{"formula": "unsupported (110) nanosheet comprising 6 cationic layers of t-ZrO2 (P42/nmc)", "case": "both surfaces with 1 × (2 Cl in place of one O) per 26 Å² cell each, indexed to a 3.6 Å × 3.6 Å × 5.2 Å cell", "xc": "r2SCAN on r2SCAN+rVV10 geometries", "remark": "not checked against measurements; the bare film is only metastable; it may have no barrier to the lower form; only metastable", "substitution energy per O replaced with 2 Cl, relative to the clean slab, with HCl as reactant and H2O as by-product (negative if exothermic) [eV]": -1.246}
{"formula": "SiO2 film on the Si(001) substrate", "case": "C on Si's site with added H (charge -1; 3.8 Å into the Si from the interface; nearest its centre are C at 0.6 Å, H at 0.6 Å and Si at 2.1 Å) in a stack", "xc": "PBEsol on HSE06 geometries", "remark": "atoms' shifts narrowly missed their lab check; one small model of the interface", "initial-state contribution to the defect-induced Si 2p binding-energy shift of an atom 4.3 Å from the defect's center [eV]": -0.57}
{"formula": "monoclinic HfO2", "case": "(Nb_Hf–Lu_Hf) defect complex, net charge 0 e", "xc": "r2SCAN meta-GGA", "Bader atomic charge at a single Hf site (distance to defect centre: 3.1 Å) [e]": 2.65, "Bader atomic charge at a single O site (distance to defect centre: 3.3 Å) [e]": -1.37, "Bader atomic charge at a single O site (distance to defect centre: 3.7 Å) [e]": -1.33, "Bader atomic charge at a single O site (distance to defect centre: 3.8 Å) [e]": -1.36, "Bader atomic charge at a single O site (distance to defect centre: 4.0 Å) [e]": -1.32, "Bader atomic charge at a single O site (distance to defect centre: 4.1 Å) [e]": -1.36}
{"formula": "dissociation of adsorbed MoO2Br2 into adsorbed MoOBr2 and O on the Br-covered, Si-terminated Mo3Si(110) surface (7.4 Br nm⁻²)", "case": "cell cross-section 1.35 nm^2", "xc": "RPBE//rev-vdW-DF2", "remark": "the layer rearranges into a higher form than its reference, and a lower one may exist; any barrier to entering the layer is left out; no saddle, and the path may rise further", "E_max of the proposed path vs. gas-phase reactant [eV]": 3.04}
{"formula": "reaction Ti(N(CH3)2)2Cl2(g) + (CH3)3CNH2(g) → TiN(s) + 1/2 CH3CH(CH3)CH3(g) + 1/2 CH3C(CH2)CH3(g) + HN(CH3)2(g) + CH3NCH2(g) + 2 HCl(g)", "xc": "rev-vdW-DF2", "remark": "this method missed its lab check, putting depositions too far uphill", "electronic energy of reaction [eV]": 1.98, "Gibbs reaction energy at 200 °C, all gases at 1 bar each [eV]": -0.29, "Gibbs reaction energy at 300 °C, all gases at 1 bar each [eV]": -0.69, "Gibbs reaction energy at 400 °C, all gases at 1 bar each [eV]": -1.08}
{"formula": "hydroxylated α-cristobalite SiO2(101) (single silanols, 4.9 OH/nm²)", "case": "band of the Si-O stretch of O bonded to Hf and Si (mixed with the Hf-O stretch of O bonded to Hf and Si; one mode per cell) at the reacting site before the step Hf-O-H* + SiMe3(NMe2) → Hf-O-SiMe3* + HNMe2 (earlier: HfCl4 binds at O-H and loses Cl as HCl, then H2O replaces the grafted group's Cl with OH, releasing HCl (three times)), supercell cross-section 1.6 nm²", "xc": "rev-vdW-DF2", "average length of the stretching bonds [Å]": 1.621}
{"formula": "rock-salt MgO", "case": "(Va_Mg–F_O) defect complex, charge +2, spin 3/2, about C2v symmetry, nucleus: Mg with 6 O at 2.00 to 2.25 Å, 2.25 Å from the atom with the most spin, mean of 2 alike", "xc": "PBEsol on HSE06 geometries", "remark": "HSE06, which gave the structure, may spread the hole too far; the isotropic part lacks core polarization", "isotropic HFCC of magnesium-25 [MHz]": 0.94, "b(²⁵Mg) = (A∥ − a)/2 [MHz]": -0.15}
{"formula": "clean InN (10-10)", "case": "reaction NH2N(CH3)2(g) → NH2* + N(CH3)2* (dissociative adsorption; NH2 goes to the In atom and N(CH3)2 to the N atom) at two bonded surface atoms (bare In and bare N), periodic surface cell, 1.61 nm²", "xc": "RPBE//r2SCAN+rVV10", "remark": "r2SCAN+rVV10 missed its lab check on barriers; a carrier lies partly on the slab's underside; a higher saddle may lie on the way", "activation barrier from the adsorbed state [eV]": 2.40, "ETS relative to separated reactants [eV]": 1.51, "reverse barrier height Eb,rev [eV]": 2.55}
{"formula": "hexagonal GaN", "case": "(Fe_Ga–B_Ga) defect complex, spin-polarized, total moment 5 μB at charge state 0 and 4 μB at charge state -1", "xc": "DD-r2SCAN", "mass-weighted lattice relaxation ΔQ between the 0 and -1 charge states [amu^½ Å]": 1.01, "largest atomic displacement between the 0 and -1 charge states [Å]": 0.09}
{"formula": "amorphous In-Zn oxide (In:Zn = 2:1)", "case": "In atom (bonded to 6 O; 3.95 Å from the defect) at an O vacancy holding one H (charge +1; as H on metal; the missing O was bonded to 3 In and 1 Zn; nearest metals Zn at 2.0 Å, In at 2.1 Å, In at 2.2 Å, In at 2.8 Å and In at 3.5 Å)", "xc": "r2SCAN meta-GGA", "remark": "not checked against measurements; a learned potential made the glass; without the cell's charged background, about 0.2 eV higher per unit of positive charge; with the core hole its sign may differ", "initial-state contribution to the In 1s binding energy shift from the average over In atoms in the defect-free film [eV]": 0.02, "initial-state In 1s core-level binding energy shift relative to the same atom in the defect-free structure [eV]": 0.07}
{"formula": "ordered Hf0.5Zr0.5O2", "sg": "P2_1", "case": "Er_Hf, ordered alloy, chemical potentials referenced to the elemental phases", "xc": "HSE06 hybrid DFT", "remark": "a hybrid suits this metal reservoir poorly; the guest's 4f shell is frozen; not checked against measurements", "defect formation energy at mid-gap [eV]": 0.81, "stable charge state q at midgap EF [e]": -1, "ΔEf(q = +1) with the Fermi energy at the VBM [eV]": 2.06, "ΔEf(q = -1) with the Fermi energy at the VBM [eV]": 3.68}
{"formula": "an Al vacancy near the interface of pseudomorphic Al0.5Ga0.5N on GaN(0001)", "case": "3.5 Å into the Al0.5Ga0.5N from interface 2, the N face, (000-1), of GaN against Al0.5Ga0.5N, at a site bonded to 4 N", "xc": "TASK", "remark": "one site in one model; the same calculation in HSE06 missed its lab check", "Hubbard U of the defect level, U_eff, with q = -1 as the middle charge state [eV]": 0.45, "Hubbard U of the defect level, U_eff, with q = -2 as the middle charge state [eV]": 0.41}
{"formula": "2×1-reconstructed Si(100) with each dimer atom terminated by one H", "case": "reaction Si-H* + CoCp2 → Si-C5H5* + CoH(C5H5) (ligand's swap with surface hydrogen), periodic surface cell, 1.18 nm²", "xc": "HSE06-D3(BJ)//r2SCAN+rVV10", "remark": "not checked against measurements; a spin crossing wasn't calculated", "max(Ej − Ei) over all states i and later states j of the reaction path, including the desorbed state [eV]": 1.79}
{"formula": "diffusion of the interstitial F along the (112)[1-10] symmetric tilt grain boundary in C11b WSi2", "xc": "GGA-PBEsol", "remark": "not checked against measurements", "migration barrier along [1-10] [eV]": 1.63, "migration barrier along [11-1] [eV]": 1.76, "minimum migration barrier over directions, relative to the bulk value [eV]": 1.33, "migration barrier in the easiest direction minus the bulk's, plus the segregation energy [eV]": -2.06}
{"formula": "clean (10-10) surface of β-Si3N4", "case": "Cl atom (bonded to Si of the surface; one of 2 alike) of reacted ZrCl4 (split into Cl2Zr (on N and Si) and 2 × Cl (on Si)), 0.76 nm⁻² coverage", "xc": "r2SCAN+rVV10", "remark": "other products may be lower", "d(Cl–Si_surf) [Å]": 2.04, "height above the topmost non-hydrogen atom of the adsorbate-free surface [Å]": 2.5}
{"formula": "pristine GaAs(110) after an uptake of 1.5 Cl atoms nm⁻²", "case": "recoil ejection of Cl from the surface, momentum imparted along the outward normal to the topmost atom, Cl, held to the surface by 1 Cl-Ga bond, 1.35 nm² surface cell at 0 K", "xc": "RPBE on r2SCAN geometries", "remark": "not checked against measurements", "E_removal (neutral Cl to infinite separation, unrelaxed) [eV]": 3.74}